Simulation summary

When a molybdenum-on-nickel substitution (MoNi) in 2H-barium nickelate (P63/mmc) (dopant: Mo, 12.5%) is calculated with HSE06, the cell parameter a is 5.687 Å, the lattice constant c is 4.848 Å, the doped-site bond distance d_avg, averaged over the 6 nearest neighbours is 1.906 Å and the change in average atomic volume is 3.081 %.

When HgCu2GeSe2Te2 (Fmm2) is calculated with SevenNet-l3i5 (machine-learned potential), the heat of formation is -0.2 eV/atom.

When a tantalum-on-aluminum substitution (TaAl) in rhombohedral LAO (substitution level 1/8) is calculated with PBEsol, the substitutional energy is 4.2 eV.

We ran rMGGAC on the CrFrSe2 (11-20) surface (R3m) (7.7 Å slab) (remark: doubtful) and found that its computed Eg^dir is 1.101 eV.

When the Zr4HfN (110) surface (P-1) (11.1 Å slab) is calculated with rev-vdW-DF2, the E_vac − EF is 3.7 eV.

When the CaBa2F6 (010) surface (Immm) (11.9 Å slab) is calculated with optB88-vdW (remark: doubtful: it includes the strain energy of another functional's geometry), the specific surface energy is 1.6 J m-2.

We ran r2SCAN on the (110) surface of TaAu2Cu (P4mm) (8.1 Å film) and found that its E_vac − EF is 4.6 eV.

We ran MACE-MPA-0+D3(BJ) (machine-learned potential) on PdSeI2 (P-1) and found that its lowest optical phonon frequency at Γ (imaginary shown as negative) is 44.76 1/cm.

When AgNaTe2O7 (Imma) is calculated with LDA, the computed Eg is 0.0 eV.

We ran HSE06 on the NiFe2W (100) surface (I-4m2) (5.4 Å slab) and found that its density of states within about 0.2 eV of the Fermi energy is 0.366 states/eV per atom, its near-EF spin polarization is -19.83 % and its maximum spin magnetic moment on a single atom is 3.323 μB.

We ran PET-OMat-S (machine-learned potential) on the CrNb4Si3 (101) surface (I4/mcm) (10.9 Å slab) and found that its specific surface energy is 2.3 J m-2.

We ran MS2 on HfZrTi2N4 (P4/mmm) and found that its density of states within about 0.4 eV of the Fermi energy is 0.429 states/eV per atom.

When a sheet of MnTa2F12 (P-1) (2 layers) is calculated with HSE06, the electron affinity is 3.6 eV.

When a neutral oxygen monovacancy (v_O) (next to 1 Mo and 1 V) in MoV2TiO10 (P4) (simulation box of 28 atoms) is calculated with r2SCAN (remark: doubtful: differences from other cells or methods may come from unequal k-meshes, smearings or other settings), the maximum spin magnetic moment on a single atom is 0.680 μB.

When Bi substituting for Ge in ZnGeO3 (Pnma) (1 in 8) is calculated with LDA (remark: doubtful: the moment doesn't fit the electron count, so bands are partly filled on this k-mesh), the net spin magnetization integrated over the cell is 0.825 μB and the maximum spin magnetic moment on a single atom is 0.151 μB.

When TaNi3 (R-3m) is calculated with HSE06, the density of states within about 0.4 eV of the Fermi energy is 0.283 states/eV per atom.

We ran r2SCAN+D3(BJ) on TaSnS4 (P21/m) and found that its cell volume per atom is 21 Å³/atom.

When CaPdMnGe2 (I-4m2) is calculated with PBEsol, the density of states within about 0.2 eV of the Fermi energy is 0.581 states/eV per atom, the near-EF spin polarization is 7.11 %, the arithmetic mean of the Voigt and Reuss shear moduli is 37.87 GPa, the modulus of elasticity (Hill average) is 98.89 GPa, the elastic stiffness coefficient c11 is 132.8 GPa and the elastic stiffness coefficient c12 is 38.42 GPa.

We ran r2SCAN+SOC on the Sn3Pt7 (100) surface (C2/m) (22.8 Å slab) and found that its density of states within about 0.2 eV of the Fermi energy is 0.300 states/eV per atom.

We ran r2SCAN+D3(BJ) on the gallium(III) arsenide (100) surface (P42/mnm) (17.3 Å slab) and found that its ionization energy is 5.3 eV. In the lab, GaAs (F-43m) shows an ionisation energy of 5.4 eV (single crystal, (100) face, 298 K, photoemission yield spectroscopy).

When In6NSb2PAs2 (Cm) is calculated with HSE06, the density of states within about 0.4 eV of the Fermi energy is 0.082 states/eV per atom.

We ran PBEsol+DMFT on WNiIrCo (Ama2) and found that its max. long-lived d moment (PM state) is 0.339 μB, its maximum short-time (τ = 0) d-shell moment is 1.475 μB and its quasiparticle mass enhancement is 1.398.

When a two-dimensional crystal of Ga2In6TeSe7 is calculated with HSE06 (remark: doubtful), the electron affinity is 4.0 eV.

When a neutral O vacancy (site 1 of 3) in Sr2LaMn2O7 (I4/mmm) (48-atom cell) is calculated with HSE06, the density of states within about 0.4 eV of the Fermi energy is 0.039 states/eV per atom, the near-EF spin polarization is 100 %, the net spin magnetization integrated over the cell is 30 μB and the maximum spin magnetic moment on a single atom is 3.424 μB.